Crystal & Symmetry & Case & observed & Theory & Remark & Result \\
\hline
ordered Sc0.8Ga0.2N & Immm, orthorhombic & - & - & GGA-PBEsol & doubtful & static dielectric constant 72.3 \\
Cu2PtRuZn & C2, monoclinic & - & - & PET-OMAD-S (machine-learned potential) & - & formation energy 0.01 eV per atom \\
B19 MoRh & Pmma, orthorhombic & (100) surface plane, 13.1 Å film & - & vdW-DF3-opt2 & - & density of states within about 0.2 eV of the Fermi level 0.829 states/eV per atom \\
Mo3S3SeTe2 & Cm, monoclinic & - & - & HSE06+D3 & - & volume 20.5 Å³ per atom \\
IrPt & P4/nmm & (100) surface, 8.2 Å film & - & HSE06 hybrid DFT & - & calculated band gap 0.00 eV \\
GeSbTe & Pnna, orthorhombic & freestanding sheet, 2 layers & - & HSE06+D3(BJ) & - & mean electron effective mass 0.45 electron masses \\
Mn5Si3-type Si3Y5 & - & Rh on the Si site, 1 in 12 & - & MACE-MPA-0 (machine-learned potential) & - & substitution energy 0.51 eV \\
NiV & - & film with its surfaces parallel to the (110) planes, about 9 Å thick ({100} on the underlying cubic axes), with Pd for the outermost Ni & - & HSE06 hybrid DFT & - & calculated band gap 0.00 eV \\
L12 Pt3V & - & Ir on the Pt site, 1 in 24 & - & PET-OMat-S (machine-learned potential) & - & substitution energy 0.10 eV \\
AgAuCuSn & P21/m, monoclinic & - & - & MS0 & doubtful: it includes the strain energy of another functional's geometry & formation energy -0.05 eV per atom \\
Al2BaO4 & P21/m, monoclinic & - & Al2BaO4 (P63): refractive index = 1.683 (at 589 nm) & HSE06 hybrid DFT & - & onset of strong absorption (10 per μm) 6.473 eV; reflectance at 589 nm 7.867 %; refractive index at 589 nm 1.780; extinction coefficient at 589 nm 0.000; refractive index at 193 nm 2.096; extinction coefficient at 193 nm 0.132 \\
AuBi5Ca8 & I-4, tetragonal & - & - & HSE06 hybrid DFT & - & calculated widest gap near the Fermi level 0.893 eV; calculated gap between filled and empty levels 0.893 eV \\